At the LDA level, InGaGe₂O₇ (No. 74) (remark: doubtful: the cell and its end members may not have kept one structure) shows an E_mix (ref. In₂Ge₂O₇ and Ga₂Ge₂O₇, both Fd3̄m) of -4.854 meV atom⁻¹.

According to PBEsol, InGa₃Ge₄O₁₄ (No. 166) (remark: doubtful: the cell and its end members may not have kept one structure) has an E_mix (ref. In₂Ge₂O₇ and Ga₂Ge₂O₇, both Fd3̄m) of -1.925 meV atom⁻¹.

According to r2SCAN, In3GaGe4O14 (R-3m) (remark: doubtful: the cell and its end members may not have kept one structure) has an E_mix (ref. In₂Ge₂O₇ and Ga₂Ge₂O₇, both Fd3̄m) of -6.321 meV atom⁻¹.